Computed values

formula; system; functional; remark; result
clean TiN(100); "reaction Mo(cht)(CO)3 → C10H7MoO3* + H* (by C-H scission, on the surface's metal atoms; Mo(cht)(CO)3 = tricarbonyl(cycloheptatriene)molybdenum) at a full inhibitor layer of ethanol (bound by EtOH → C2H5O* + ½ H2; 6.7 per nm²), simulation cell cross-section 1.78 nm²"; rev-vdW-DF2//r²SCAN+rVV10; "not checked against measurements; from a constrained structure, not a true saddle; its electronic state is in doubt; other bonds change too"; activation barrier relative to the adsorbed state 3.38 eV
bare W(110); "reaction C4H7O* + H2O → C4H8O + OH* at a full inhibitor layer of butanoic acid (bound by nPrCOOH → C4H7O* + O* + ½ H2; 4.0 per nm²), 1.48 nm² cell"; r²SCAN+rVV10; this method missed its lab check on layers' densities and losses; "activation barrier relative to the adsorbed state 0.47 eV; ΔETS (vs. separated reactants) -0.07 eV; reaction energy from the separated reactants to the adsorbed products -1.25 eV; overall reaction energy, separated reactants to separated products 0.81 eV; desorption energy E_des of the gas-phase product 2.07 eV"
β-Si3N4(0001) with 6.0 Si-H and 6.0 NH per nm²; reaction N-H* + Hf(NMe2)4 → N-Hf(NMe2)3* + HNMe2 (Hf(NMe2)4 = tetrakis(dimethylamido)hafnium), 1.50 nm² cell; rev-vdW-DF2//r²SCAN+rVV10; r2SCAN+rVV10 missed its lab check on barriers; "activation barrier relative to the adsorbed state 0.99 eV; ΔETS (vs. separated reactants) 0.34 eV"
Si(100)-(2×1), with one OH and one H on each dimer, and every OH on the same side of the row; "reaction O-H* + MoCl5 → O-MoCl4* + HCl at a full inhibitor layer of (dimethylamino)trimethylsilane (bound by SiMe3(NMe2) + H* → SiC3H9* + C2H7N; 3.4 per nm²), less one molecule per cell,, 1.18 nm² cell"; optB88-vdW//r²SCAN+rVV10; "not checked against measurements; an electron may have moved between the precursor and the surface; its electronic state is in doubt"; activation barrier relative to the adsorbed state 1.44 eV
amorphous MoO3 with 4.1 OH per nm² (a model of molybdenum's native oxide), carrying the product of Ru(chd)(CO)3 → Ru(chd)(CO)2* + CO; reaction Ru(chd)(CO)2* + H2 → Ru(chd)(CO)(H2)* + CO, 1.46 nm² cell; optB88-vdW//r²SCAN+rVV10; "not checked against measurements; an approximate top, which may be no true saddle; one patch of a glass that a learned potential made; the precursor's own reaction is doubtful"; "activation barrier relative to the adsorbed state 1.39 eV; ΔETS (vs. separated reactants) 1.30 eV"
amorphous HfO2 with 6.7 OH per nm²; reaction Si3H8 → SiH2(SiH3)* + SiH3*, 1.19 nm² cell; rev-vdW-DF2//r²SCAN+rVV10; "r2SCAN+rVV10 missed its lab check on barriers; a higher saddle may lie on the way; a lower path may exist; one patch of a glass that a learned potential made; other bonds change too"; "activation barrier relative to the adsorbed state 1.09 eV; ΔETS (vs. separated reactants) 0.45 eV"
clean NiSi(010) (Pnma setting, b the shortest axis); "reaction Hf(NEtMe)4 → C12H31HfN4* + H* (by C-H scission; Hf(NEtMe)4 = tetrakis(ethylmethylamido)hafnium), simulation cell cross-section 2.26 nm²"; r²SCAN+rVV10; "this method missed its lab check on barriers; the slab has a lower form"; "activation barrier relative to the adsorbed state 1.08 eV; ΔETS (vs. separated reactants) -2.13 eV"
bare Co(0001); "reaction Ru(EtCp)2 → C14H17Ru* + H* (by C-H scission; Ru(EtCp)2 = bis(ethylcyclopentadienyl)ruthenium) at a full inhibitor layer of acetic acid (bound by AcOH → C2H3O2* + ½ H2; 6.8 per nm²), less one molecule per cell,, 1.47 nm² cell"; rev-vdW-DF2//r²SCAN+rVV10; not checked against measurements; activation barrier relative to the adsorbed state 1.29 eV
SiO₂(101) (α-cristobalite, 4.9 surface Cl/nm²); reaction MoCl5 → MoCl4(Cl)* + Cl* (in which the surface's Si-Cl bond parts, with what it took from the surface in brackets), simulation cell cross-section 1.63 nm²; rev-vdW-DF2//r²SCAN+rVV10; r2SCAN+rVV10 missed its lab check on barriers; "activation barrier relative to the adsorbed state 1.32 eV; ΔETS (vs. separated reactants) 1.01 eV"
bare Ru(0001); "reaction C6H15O3Si* → C6H14O3Si + H* at a full inhibitor layer of trimethoxy(propyl)silane (bound by Si(nPr)(OMe)3 → SiC6H15O3* + ½ H2; 1.9 per nm²), 1.57 nm² cell"; optB88-vdW//r²SCAN+rVV10; r2SCAN+rVV10 missed its lab check on layers' densities and losses; "energy barrier to reaction 0.75 eV; E_rxn, adsorbed final state 0.03 eV; overall reaction energy to the desorbed, non-interacting products 1.92 eV; desorption energy E_des of the gas-phase product 1.89 eV"
pristine Cu(111); "reaction C2H5S* → C2H5* + S* at a full inhibitor layer of diethyl disulfide (bound by Et2S2 → 2 C2H5S*; 2.7 per nm²), simulation cell cross-section 1.48 nm²"; r²SCAN+rVV10; this method missed its lab check on layers' densities and losses; energy barrier to reaction 1.16 eV
amorphous Al2O3 with 7.2 OH per nm², carrying the product of O-H* + MoCp2H2 → O-MoH2(C5H5)* + CpH; reaction MoH2(C5H5)* + H2 → MoH3* + CpH, simulation cell cross-section 1.11 nm²; rev-vdW-DF2//r²SCAN+rVV10; "not checked against measurements; a lower path may exist; a spin crossing wasn't calculated; one patch of a glass that a learned potential made; the slab has a lower form"; "activation barrier relative to the adsorbed state 1.32 eV; ΔETS (vs. separated reactants) 1.22 eV"
pristine Mo(110); "reaction [C5H4N]* + MoO2Cl2 → Cl* + [C5H4N]MoO2Cl* at a full inhibitor layer of pyridine (bound by pyridine → C5H4N* + ½ H2; 4.6 per nm²), simulation cell cross-section 1.54 nm²"; rev-vdW-DF2//r²SCAN+rVV10; "not checked against measurements; from a constrained structure, not a true saddle; the adsorbed precursor is ionized, so this holds only at about one per cell"; activation barrier relative to the adsorbed state 1.30 eV